Computed values

formula, system, functional, remark, result
a bilayer of α-In2Se3-type Al2Se3 (fourfold side up) on α-In2Se3-type Al2Se3 (fourfold side down) in AbBcA AbCcA stacking, "sites lettered from the bottom, anions in capitals", optB86b-vdW, not checked against measurements; sensitive to the choice of valence shells, energy relative to AbBcA BcAaB stacking 78.91 meV per unit cell; interlayer spacing between the facing atomic planes 3.857 Å
bilayer of α-In2Se3-type Ga2Te3 (fourfold side up) on α-In2Se3-type Ga2Te3 (fourfold side down) midway between AbBcA BcAaB and AbBcA CaBbC stacking, "stacking notation starts at the bottom, capitals mark anions", LDA, "not checked against measurements; rough, as the gap is nearly or fully closed; a layer's own planes slip at some shifts, so it may keep its form only by symmetry; a layer's own planes begin to slip between the stable stackings", energy relative to AbBcA BcAaB stacking 26.20 meV per unit cell